Compound; Symmetry; Theory; Product of resistivity and electron mean free path along the least favourable axis [×10⁻¹⁶ Ω m²]
K2Ag; P6/mmm; r2SCAN; 29.7